DFT results

AuLa₂Sn₂(001) (C2/m, No. 12), Sn-terminated, with Au beneath by DFT-r2SCAN → shift of the outer Sn atoms toward the vacuum, relative to the slab midplane -0.28 Å
Ga₂In₆O₈Pt(111) (Fm-3m, No. 225), terminated by 3 O, with In₃Ga beneath by DFT-r2SCAN → shift of the outer O atoms toward the vacuum, relative to the slab midplane -0.06 Å
yttrium orthovanadate(001) (Cmcm, No. 63), terminated by half a layer of Y, with O beneath by DFT-r2SCAN → shift of the outer Y atoms toward the vacuum, relative to the slab midplane -0.36 Å
BaGa₂Se₄(001) (Cccm, No. 66), terminated by half a layer of Ba, with Se beneath by r2SCAN+rVV10 → shift of the outer Ba atoms toward the vacuum, relative to the slab midplane -0.54 Å
CaFe2O4-type BaLa₂O₄(001), O-terminated, with O and Ba beneath by DFT-r2SCAN → shift of the outer O atoms toward the vacuum, relative to the slab midplane -0.31 Å
As₄CdGa₂Sn(110) (I-42m, No. 121), terminated by half a layer of Ga₂As₂, with CdSnAs₂ beneath by r2SCAN+rVV10 → shift of the outer Ga atoms toward the vacuum, relative to the slab midplane -0.91 Å, shift of the outer As atoms toward the vacuum, relative to the slab midplane -0.35 Å
GeTiY(101) (P4/nmm, No. 129), terminated by half a layer of Ge, with Ti beneath by DFT-r2SCAN → shift of the outer Ge atoms toward the vacuum, relative to the slab midplane -0.18 Å
thiospinel FeS₄Sc₂(111), terminated by half a layer of Sc, with Fe beneath by DFT-r2SCAN → shift of the outer Sc atoms toward the vacuum, relative to the slab midplane -0.46 Å